DFT results

Q: What does DFT-PBEsol give for PdCo2NiSi8 in C2/m, monoclinic?
A: The ΔEf is -0.50 eV atom⁻¹.

Q: What does DFT-PBE give for fluorite-type Al2Cu in Fm-3m, cubic?
A: The ΔEf is -0.19 eV atom⁻¹.
In experiments on Al2Cu (θ, I4/mcm), the formation enthalpy is -40.2 kJ/mol.